Calculated properties

## SiClF2* → SiClF* + F* step on ruthenium/silicon-terminated CsCl-type RuSi(110)
optB88-vdW//rev-vdW-DF2 results
remark: the same calculation in rev-vdW-DF2 missed its lab check
Ea from the adsorbed reactant: 1.11 eV

## the reaction Ni(EtCp)2* → Ni(EtCp)* + (EtCp)* on Si-terminated NiSi2(111)
r2SCAN+rVV10//rev-vdW-DF2 results
remark: the same calculation in rev-vdW-DF2 missed its lab check; the path may rise further; only an estimate, as no saddle converged
Ea from the adsorbed reactant: 0.81 eV
Ea,app (from the gas-phase reactant): -0.65 eV

## reaction W((CH3)3CN)2(N(CH3)2)* → W((CH3)3CN)2* + N(CH3)2* on W(110)
RPBE//rev-vdW-DF2 results
Ea from the adsorbed reactant: 1.39 eV

## reaction Co(Me-amd)* → Co* + Me-amd* on Co/Si-terminated CoSi(100), Me-amd: N,N'-dimethylacetamidinate
optB88-vdW//rev-vdW-DF2 results
remark: the same calculation in rev-vdW-DF2 missed its lab check
Ea from the adsorbed reactant: 0.60 eV

## the reaction AlH3(N(CH3)3)* → AlH3* + N(CH3)3* on Al/Ni-terminated NiAl(110) precovered with 3.7 (Cp) per nm², 1.64 nm² cell
r2SCAN+rVV10//rev-vdW-DF2 results
remark: the same calculation in rev-vdW-DF2 missed its lab check on clean surfaces' barriers; only an estimate, as no saddle converged
Ea from the adsorbed reactant: 0.85 eV
Ea,app (from the gas-phase reactant): -0.31 eV

## SiH2SiH2* dissociation to 2 SiH2* on the Si termination of Mo5Si3(110)
r2SCAN+rVV10//rev-vdW-DF2 results
remark: the same calculation in rev-vdW-DF2 missed its lab check; the saddle has no imaginary mode on a rigid slab
Ea from the adsorbed reactant: 0.22 eV

## reaction Ru(dmbd)(CO)2* → Ru(dmbd)(CO)* + CO* on Ru(10-15), dmbd: 2,3-dimethylbutadiene
optB88-vdW//rev-vdW-DF2 results
remark: the same calculation in rev-vdW-DF2 missed its lab check; a bond is so stretched that an adsorbate may be little more than its pieces; the barrier may be far too high, as the path may not begin at the reactant's lowest pose; the path may not begin at the reactant's pose
Ea from the adsorbed reactant: 0.48 eV

## scission of surface-bound CHC into surface-bound CH and a carbon adatom on the Si termination of Mo3Si(110)
rev-vdW-DF2 results
remark: this method missed its lab check
Ea from the adsorbed reactant: 1.59 eV

## decomposition of surface-bound AlH2 to surface-bound AlH and hydrogen adatom on Cu(111)
RPBE//rev-vdW-DF2 results
Ea from the adsorbed reactant: 0.05 eV

## reaction Rh(cod)* → Rh(cyclo[CH2CH2CHCHCH2CHCHCH])* + H* on Rh(111) precovered with 4.0 N per nm², 1.01 nm² cell, cod: 1,5-cyclooctadiene
rev-vdW-DF2 results
remark: this method missed its lab check on clean surfaces' barriers; the barrier may be too low, as DFT didn't follow the whole path
Ea from the adsorbed reactant: 1.10 eV
Ea of the reverse step, with the products adsorbed apart as the reference: 0.56 eV
TS energy shift, covered minus clean surface, gas-referenced: -0.17 eV

## loss of fluorine from Al(CH3CH(CH2)CH3)3F* to form Al(CH3CH(CH2)CH3)3* and F* on aluminum-terminated Al3Ti(110)
optB88-vdW//rev-vdW-DF2 results
remark: the same calculation in rev-vdW-DF2 missed its lab check; only an estimate, as no saddle converged
Ea from the adsorbed reactant: 0.80 eV

## decomposition of surface-bound AlCl3 to surface-bound AlCl2 and chlorine adatom on Ir(111)
rev-vdW-DF2 results
remark: this method missed its lab check
Ea from the adsorbed reactant: 0.31 eV
Ea,app (from the gas-phase reactant): -1.75 eV

## the reaction CNH* → NH* + C* on Sc/Si-terminated ScSi(010) (axes c < a < b)
r2SCAN+rVV10//rev-vdW-DF2 results
remark: the same calculation in rev-vdW-DF2 missed its lab check; the program warned about an electronic state
Ea from the adsorbed reactant: 1.22 eV

## reaction Ta(N(CH3)2)3(NH2)* → Ta(N(CH3)2)3(NH)* + H* on N-terminated ε-TaN(10-11)
RPBE//rev-vdW-DF2 results
Ea from the adsorbed reactant: 0.84 eV

## Co(CH2CCH2)(CO)* → Co(CH2CCH2)* + CO* on Co(0001)
r2SCAN+rVV10//rev-vdW-DF2 results
remark: the same calculation in rev-vdW-DF2 missed its lab check
Ea from the adsorbed reactant: 0.41 eV

## the reaction SiH2Cl* → SiHCl* + H* on Ni/Si-terminated NiSi(010) (axes b < a < c)
rev-vdW-DF2 results
remark: this method missed its lab check; the barrier may be too low, as DFT didn't follow the whole path
Ea from the adsorbed reactant: 0.26 eV

## Mo(NH2)Cl* → MoCl* + NH2* on the Mo/N-terminated β-Mo2N(001) surface
optB88-vdW//rev-vdW-DF2 results
remark: the same calculation in rev-vdW-DF2 missed its lab check; the program warned about an electronic state
Ea from the adsorbed reactant: 1.21 eV

## *SiClOH → *OH + *SiCl on the Si-terminated (112) facet of tetragonal-phase WSi2
optB88-vdW//rev-vdW-DF2 results
remark: the same calculation in rev-vdW-DF2 missed its lab check
Ea from the adsorbed reactant: 0.43 eV

## I loss from SiI2N(CH3)2* to give SiIN(CH3)2* and I* on Si-terminated C49-TiSi2(021) (a axis shortest, b axis longest)
optB88-vdW//rev-vdW-DF2 results
remark: the same calculation in rev-vdW-DF2 missed its lab check
Ea from the adsorbed reactant: 0.18 eV

## surface reaction cyclo[C(CHCH)CCHCHCHCH](ads) → cyclo[C(CHCH)CCCHCHCH](ads) + H(ads) on Mo(321)
rev-vdW-DF2 results
remark: this method missed its lab check
Ea from the adsorbed reactant: 0.15 eV

## the reaction Al(N(CH3)2)(CH3O)* → Al(N(CH3)2)* + CH3O* on Al-terminated Al3Ta(110)
rev-vdW-DF2 results
remark: this method missed its lab check
Ea from the adsorbed reactant: 0.57 eV

## reaction Al(N(CH3)2)2* → Al(N(CH3)2)* + N(CH3)2* on Al-terminated γ-TiAl(110)
rev-vdW-DF2 results
remark: this method missed its lab check
Ea from the adsorbed reactant: 1.17 eV

## the reaction cyclo[CH2CH2CH2CH2CH]* → cyclo[CH2CH2CH2CHCH]* + H* on Si-terminated ZrSi2(021) (axes c < a < b)
RPBE//rev-vdW-DF2 results
Ea from the adsorbed reactant: 1.64 eV

## elementary step CH3CH(CH3)CH3* + * → CH3CH(CH2)CH3* + H* on RuAl(100) with Al termination
r2SCAN+rVV10//rev-vdW-DF2 results
remark: the same calculation in rev-vdW-DF2 missed its lab check
Ea from the adsorbed reactant: 1.50 eV
Ea,app (from the gas-phase reactant): 1.12 eV

## SiH3CH2CHCH2_ad → SiH2CH2CHCH2_ad + H_ad on IrSi (011) (Si-terminated, axes b < a < c)
optB88-vdW//rev-vdW-DF2 results
remark: the same calculation in rev-vdW-DF2 missed its lab check; a pose with a barely broken bond is lower; it probably has a faster way to split
Ea from the adsorbed reactant: 0.38 eV

## *Al(CH3)BrCl → *Al(CH3)Br + *Cl on the Al/Sc-terminated Al3Sc(111) facet
r2SCAN+rVV10//rev-vdW-DF2 results
remark: the same calculation in rev-vdW-DF2 missed its lab check
Ea from the adsorbed reactant: 0.19 eV
Ea,app (from the gas-phase reactant): -1.73 eV

## surface reaction Al(Me-amd)(C2H5)(ads) → Al(Me-amd)(ads) + C2H5(ads) on CoAl(110) (Al/Co termination), Me-amd: N,N'-dimethylacetamidinate
optB88-vdW//rev-vdW-DF2 results
remark: the same calculation in rev-vdW-DF2 missed its lab check
Ea from the adsorbed reactant: 0.33 eV

## SiI3CH3* → SiI2CH3* + I* on the Si-terminated (10-11) surface of hexagonal MoSi2
RPBE//rev-vdW-DF2 results
remark: the surface itself rearranges; the reactant is unbound in this method, so this means little
Ea from the adsorbed reactant: 0.63 eV

## reaction Ti(CH3NCH2)(N(CH3)2)2(Cp)* → Ti(N(CH3)2)2(Cp)* + CH3NCH2* on N/Ti-terminated TiN(100)
optB88-vdW//rev-vdW-DF2 results
remark: the same calculation in rev-vdW-DF2 missed its lab check
Ea from the adsorbed reactant: 1.53 eV

## reaction Al(C2H5)* → Al* + C2H5* on Al-terminated θ-CuAl2(001)
rev-vdW-DF2 results
remark: this method missed its lab check
Ea from the adsorbed reactant: 0.32 eV